First-principles data

formula, symmetry, system, theory, remark, result
La4N2O, R-3m, "(11-20) surface, 5.4 Å film", hybrid DFT (HSE06), -, density of states within about 0.2 eV of the Fermi energy 0.549 states/eV per atom
monoclinic BF6K2, Cm, "(010) face, 7.8 Å thick film", DFT-PBEsol, -, density of states within about 0.2 eV of the Fermi energy 0.614 states/eV per atom
tetragonal AsCu4, I4/m, "(110) face, 12.3 Å thick film", HSEsol, -, density of states within about 0.2 eV of the Fermi energy 0.186 states/eV per atom
monoclinic AgNiZn4, C2/m, -, r²SCAN+rVV10, -, density of states within about 0.2 eV of the Fermi energy 0.290 states/eV per atom
monoclinic Al2Au5Zn2, C2/m, -, BLYP, -, density of states within about 0.2 eV of the Fermi energy 0.249 states/eV per atom
CrB-type ScSi, Cmcm, -, vdW-DF3-opt2, -, density of states within about 0.2 eV of the Fermi energy 0.539 states/eV per atom; Fermi-surface average of v_F 4.159 10⁵ m/s
NbW2Mo, Immm, -, r²SCAN+SOC, -, density of states within about 0.2 eV of the Fermi energy 0.404 states/eV per atom; Fermi-surface average of v_F 7.533 10⁵ m/s
tetragonal AlGa2, P4/mmm, -, DFT (LDA), -, density of states within about 0.2 eV of the Fermi energy 0.410 states/eV per atom; Fermi-surface average of v_F 11.09 10⁵ m/s
ScFe4P2, P42/mnm, "(001) surface, 5.3 Å film", DFT (r2SCAN), -, density of states within about 0.2 eV of the Fermi energy 0.431 states/eV per atom; spin polarisation in the vicinity of the Fermi level -33.60 %; largest local magnetic moment (spin contribution) 2.800 Bohr magnetons
tetragonal Al2Co2NiPt, P4mm, -, DFT-PBEsol, -, density of states within about 0.2 eV of the Fermi energy 0.830 states/eV per atom; spin polarisation in the vicinity of the Fermi level -40.76 %; G_H 94.45 GPa; Hill-averaged Young's modulus 245.6 GPa; elastic stiffness constant C11 296.7 GPa; elastic stiffness constant C12 139.8 GPa
trigonal In2Mg7, P-31m, "(11-20) face, 11.0 Å thick film", DFT-PBEsol, doubtful, density of states within about 0.2 eV of the Fermi energy 0.457 states/eV per atom
orthorhombic Mo4Nb, Fmmm, "(010) face, 4.5 Å thick film", N12, -, density of states within about 0.2 eV of the Fermi energy 0.942 states/eV per atom
BaPdIn, P-62m, -, hybrid DFT (HSE06), -, density of states within about 0.2 eV of the Fermi energy 0.531 states/eV per atom
hexagonal Al2Fe3Si, P63/mmc, "(10-10) face, 12.4 Å thick film", HISS, -, density of states within about 0.2 eV of the Fermi energy 0.220 states/eV per atom; spin polarisation in the vicinity of the Fermi level -6.91 %; largest local magnetic moment (spin contribution) 2.814 Bohr magnetons
InO4V, -, "(001)-oriented film, approx. thickness 7 Å, S instead of the outermost O", mTASK, -, density of states within about 0.2 eV of the Fermi energy 0.270 states/eV per atom; spin polarisation in the vicinity of the Fermi level 78.80 %; largest local magnetic moment (spin contribution) 1.397 Bohr magnetons
NTi2Zn, -, "(10-10)-oriented film, approx. thickness 13 Å, Hf instead of the outermost Ti", optPBE-vdW, -, density of states within about 0.2 eV of the Fermi energy 0.586 states/eV per atom
W, Pm-3n, -, DFT (LDA), doubtful, density of states within about 0.2 eV of the Fermi energy 0.312 states/eV per atom
BaPdZnAl, R3m, "(11-20) surface, 4.4 Å film", DFT-PBEsol, -, density of states within about 0.2 eV of the Fermi energy 0.792 states/eV per atom
rhombohedral InSb2Te4, R-3m, "freestanding sheet, 2-layer stack", r²SCAN+D3(BJ), -, density of states within about 0.2 eV of the Fermi energy 0.430 states/eV per atom
rhombohedral In3Se, R-3m, "(11-20) face, 7.8 Å thick film", rev-vdW-DF2, doubtful, density of states within about 0.2 eV of the Fermi energy 0.373 states/eV per atom
monoclinic P6Sc5Zr, C2/m, "(010) face, 11.1 Å thick film", r²SCAN+SOC, -, density of states within about 0.2 eV of the Fermi energy 0.230 states/eV per atom
hexagonal Ag2AuPt, P-6m2, "(11-20) face, 4.2 Å thick film", DFT-PBEsol, doubtful, density of states within about 0.2 eV of the Fermi energy 0.617 states/eV per atom
monoclinic Au2Cu4Pt3, C2/m, "(001) face, 15.6 Å thick film", hybrid DFT (HSE06), -, density of states within about 0.2 eV of the Fermi energy 0.246 states/eV per atom
monoclinic Co2TaTe3, P21/m, "freestanding sheet, 2-layer stack", rev-vdW-DF2, -, density of states within about 0.2 eV of the Fermi energy 0.757 states/eV per atom; spin polarisation in the vicinity of the Fermi level -14.08 %; largest local magnetic moment (spin contribution) 1.161 Bohr magnetons
orthorhombic AuY, Cmcm, "(100) face, 5.5 Å thick film", hybrid DFT (HSE06), -, density of states within about 0.2 eV of the Fermi energy 0.405 states/eV per atom
tetragonal Ni5Pt3, P4/mmm, "(110) face, 9.4 Å thick film", hybrid DFT (HSE06), -, density of states within about 0.2 eV of the Fermi energy 0.236 states/eV per atom; spin polarisation in the vicinity of the Fermi level -5.84 %; largest local magnetic moment (spin contribution) 1.365 Bohr magnetons
rhombohedral Cu2Mg4Y, R-3m, "(10-11) face, 12.2 Å thick film", OFR2, doubtful, density of states within about 0.2 eV of the Fermi energy 0.422 states/eV per atom
hexagonal AlAuC2V4, P-6m2, "(11-20) face, 5.8 Å thick film", DFT (r2SCAN), -, density of states within about 0.2 eV of the Fermi energy 0.696 states/eV per atom
hexagonal AlPt2Y, P63/mmc, "(10-10) face, 3.7 Å thick film", DFT (LDA), -, density of states within about 0.2 eV of the Fermi energy 0.550 states/eV per atom
BaCaZn, C2/m, "(010) surface, 4.4 Å film", DFT-PBEsol, -, density of states within about 0.2 eV of the Fermi energy 1.379 states/eV per atom
orthorhombic In4LaRu, Pmma, "(001) face, 22.2 Å thick film", hybrid DFT (HSE06), -, density of states within about 0.2 eV of the Fermi energy 0.392 states/eV per atom
orthorhombic Mo4NbW2, Fmmm, "(110) face, 3.9 Å thick film", DFT (LDA), -, density of states within about 0.2 eV of the Fermi energy 1.125 states/eV per atom